First-principles data

Al2YLaO6 (space group #155), -2.4% [0001] uniaxial strain, lateral dimensions fixed | DFT (PBE) | mean nearest-neighbor separation 1.992 Å | smallest first-neighbour distance of lanthanum 2.412 Å | maximum first-shell La–neighbour separation r_max 2.412 Å
Hf2N2O (space group #8), +6.75% shear, axes [010] and [100] | DFT (PBEsol) | mean nearest-neighbor separation 2.089 Å | smallest first-neighbour distance of hafnium 2.030 Å | maximum first-shell Hf–neighbour separation r_max 2.678 Å